## Pt(111) on BeO(11−20) (wurtzite structure)
r2SCAN+rVV10 results
spacing: 2.27 Å

## Li3As(0001) (P6_3/mmc)/MoSe2(0001) (P6_3/mmc) stack
r2SCAN+rVV10 with HSE06 band edges results
valence offset (film less substrate): 0.956 eV
conduction offset (film less substrate): 0.637 eV